H adatom on W(211)
functional: transition-state theory on RPBE with PBEsol's prefactor
remark: the same calculation in r2SCAN+rVV10 missed its lab check on barriers
single-path hopping rate in the most favorable direction at 25 °C: 260 s⁻¹
single-path hopping rate in the most favorable direction at 100 °C: 38000 s⁻¹
single-path hopping rate in the most favorable direction at 250 °C: 1.1e+07 s⁻¹
single-path hopping rate in the most favorable direction at 400 °C: 2.8e+08 s⁻¹

a single Cu adatom on Os(0001)
functional: transition-state theory on PBEsol with r2SCAN+rVV10's prefactor
remark: the same calculation in r2SCAN+rVV10 missed its lab check on barriers
single-path hopping rate in the most favorable direction at 25 °C: 3.6e+09 s⁻¹
single-path hopping rate in the most favorable direction at 100 °C: 1.3e+10 s⁻¹
single-path hopping rate in the most favorable direction at 250 °C: 5.8e+10 s⁻¹

Si adatom on V(110)
functional: transition-state theory on RPBE with PBEsol's prefactor
remark: the same calculation in r2SCAN+rVV10 missed its lab check on barriers; the slab's magnetism may be an artefact
single-path hopping rate in the most favorable direction at 25 °C: 2.3e+08 s⁻¹
single-path hopping rate in the most favorable direction at 100 °C: 1.7e+09 s⁻¹
single-path hopping rate in the most favorable direction at 250 °C: 1.7e+10 s⁻¹
single-path hopping rate in the most favorable direction at 400 °C: 6.2e+10 s⁻¹

Mn single adatom on one-layer WS2, 1.5% biaxial stretch
functional: transition-state theory on HSE06//r2SCAN+rVV10 with r2SCAN+rVV10's prefactor
remark: the same calculation in r2SCAN+rVV10 missed its lab check on barriers; functionals disagree on its spin; only a scale, as the barrier is under 3 kT
single-path hopping rate in the most favorable direction at 100 °C: 2.6e+11 s⁻¹
single-path hopping rate in the most favorable direction at 250 °C: 6.1e+11 s⁻¹
single-path hopping rate in the most favorable direction at 400 °C: 9.7e+11 s⁻¹

Cu adatom on Pt(100)
functional: transition-state theory on RPBE with r2SCAN+rVV10's prefactor
remark: the same calculation in r2SCAN+rVV10 missed its lab check on barriers
single-path hopping rate in the most favorable direction at 25 °C: 17 s⁻¹
single-path hopping rate in the most favorable direction at 100 °C: 3200 s⁻¹
single-path hopping rate in the most favorable direction at 250 °C: 1.3e+06 s⁻¹
single-path hopping rate in the most favorable direction at 400 °C: 3.6e+07 s⁻¹

F adatom on Pd(100)
functional: transition-state theory on RPBE with PBEsol's prefactor
remark: the same calculation in r2SCAN+rVV10 missed its lab check on barriers; the slab's magnetism may be an artefact; only a scale, as the barrier is under 3 kT
single-path hopping rate in the most favorable direction at 250 °C: 5.1e+11 s⁻¹
single-path hopping rate in the most favorable direction at 400 °C: 8.7e+11 s⁻¹

adsorbed Ga monomer on ML 1T-PtS2
functional: transition-state theory on r2SCAN+rVV10
remark: this method missed its lab check on barriers; may depend on the cell and k-mesh; only a scale, as the barrier is under 3 kT
single-path hopping rate in the most favorable direction at 250 °C: 1.2e+11 s⁻¹
single-path hopping rate in the most favorable direction at 400 °C: 2.2e+11 s⁻¹

single W adatom on Cu(111) with 0.25 ML Co substituted into the top layer
functional: transition-state theory on RPBE
remark: not checked against measurements; the adatom is metastable, as it's lower once it enters or rearranges the surface; the added element's arrangement is assumed; the prefactor is assumed, and may be tenfold off
single-path hopping rate in the most favorable direction at 25 °C: 4.2e-06 s⁻¹
single-path hopping rate in the most favorable direction at 100 °C: 0.024 s⁻¹
single-path hopping rate in the most favorable direction at 250 °C: 480 s⁻¹
single-path hopping rate in the most favorable direction at 400 °C: 130000 s⁻¹

Ag adatom on Nb(110)
functional: transition-state theory on RPBE with r2SCAN+rVV10's prefactor
remark: the same calculation in r2SCAN+rVV10 missed its lab check on barriers
single-path hopping rate in the most favorable direction at 25 °C: 4.1e+08 s⁻¹
single-path hopping rate in the most favorable direction at 100 °C: 2e+09 s⁻¹
single-path hopping rate in the most favorable direction at 250 °C: 1.2e+10 s⁻¹
single-path hopping rate in the most favorable direction at 400 °C: 3.1e+10 s⁻¹

a single Fe adatom on bare β-Si3N4(0001)
functional: transition-state theory on HSE06//r2SCAN+rVV10 with r2SCAN+rVV10's prefactor
remark: the same calculation in r2SCAN+rVV10 missed its lab check on barriers; the surface is metastable, as it has a lower form
single-path hopping rate in the most favorable direction at 25 °C: 9.7e-14 s⁻¹
single-path hopping rate in the most favorable direction at 100 °C: 1.3e-08 s⁻¹
single-path hopping rate in the most favorable direction at 250 °C: 0.0096 s⁻¹
single-path hopping rate in the most favorable direction at 400 °C: 17 s⁻¹

Cr adatom on Rh(110)
functional: transition-state theory on PBEsol
remark: the same calculation in r2SCAN+rVV10 missed its lab check on barriers
single-path hopping rate in the most favorable direction at 25 °C: 6.4e+08 s⁻¹
single-path hopping rate in the most favorable direction at 100 °C: 2.9e+09 s⁻¹
single-path hopping rate in the most favorable direction at 250 °C: 1.6e+10 s⁻¹
single-path hopping rate in the most favorable direction at 400 °C: 4.3e+10 s⁻¹

a single S adatom on bare ZrN(100)
functional: transition-state theory on rev-vdW-DF2 with r2SCAN+rVV10's prefactor
remark: the same calculation in r2SCAN+rVV10 missed its lab check on barriers; the program warned about an electronic state
single-path hopping rate in the most favorable direction at 25 °C: 1.3e+09 s⁻¹
single-path hopping rate in the most favorable direction at 100 °C: 6.9e+09 s⁻¹
single-path hopping rate in the most favorable direction at 250 °C: 4.8e+10 s⁻¹
single-path hopping rate in the most favorable direction at 400 °C: 1.4e+11 s⁻¹